Calculated properties

a-In-Ga-O (cation ratio In:Ga = 1:2), O atom (bonded to 1 In and 2 Ga; 3.34 Å from the defect) (the lower in coupling of 2 such) at an O vacancy (charge 0; the missing O was bonded to 3 In and 1 Ga; nearest metals In at 1.7 Å, Ga at 2.1 Å, In at 2.3 Å, In at 2.4 Å and Ga at 3.0 Å) by LAK on r2SCAN geometries (remark: such values missed their lab check; a learned potential made the glass; the sign means little, as η is near 1) => C_Q (e²qQ/h) of ¹⁷O -3.06 MHz
a-In-Ga-O (cation ratio In:Ga = 1:1), O atom (bonded to 2 In and 1 Ga; 2.59 Å from the defect) at an O vacancy holding one H (charge -1; as H on metal; the missing O was bonded to 2 In and 1 Ga; nearest metals Ga at 1.5 Å, In at 1.8 Å, In at 2.3 Å, Ga at 3.0 Å and Ga at 3.3 Å) by r²SCAN (remark: such values missed their lab check; a learned potential made the glass; it may ionize in a larger cell; metals trap two of the electrons, and in HSE06 such forms are almost never as stable as charge +1) => C_Q (e²qQ/h) of ¹⁷O 5.56 MHz, electric field gradient asymmetry parameter 0.20
amorphous In-Ga-Zn-O (In:Ga:Zn = 2:3:1), O atom (bonded to 2 In and 1 Zn; 2.89 Å from the defect) at interstitial H (charge -1; as H on metal; nearest metals Zn at 1.6 Å, Ga at 1.7 Å, Ga at 3.2 Å, Ga at 3.5 Å and Zn at 3.6 Å) by r²SCAN (remark: such values missed their lab check; a learned potential made the glass; usually not the lowest form at this charge) => C_Q (e²qQ/h) of ¹⁷O 4.92 MHz, electric field gradient asymmetry parameter 0.35
amorphous In-Ga-Zn-O (In:Ga:Zn = 1:2:1), O atom (neighbours Ga at 1.82 Å (which has 4 O), Ga at 1.86 Å (4 O), Zn at 2.05 Å (4 O); 2.8 Å from the defect) at an O vacancy with one H 3.3 Å away (charge -1; as H on metal; the missing O was bonded to 2 Ga and 1 Zn; the metals nearest to the vacant site are In at 1.5 Å, Ga at 1.8 Å, Zn at 2.1 Å, In at 3.2 Å and Ga at 3.3 Å) by LAK on r2SCAN geometries (remark: such values missed their lab check; a learned potential made the glass; metals trap two of the electrons, and in HSE06 such forms are almost never as stable as charge +1) => C_Q (e²qQ/h) of ¹⁷O 5.70 MHz, electric field gradient asymmetry parameter 0.22